DFT results

Calculations on Ba2Rh2Si5Ge (Amm2) with LAK (remark: doubtful: it includes the strain energy of another functional's geometry) yield a mixing energy relative to BaRhGe3 and BaRhSi3 in the I4mm structure of -8.147 meV/atom.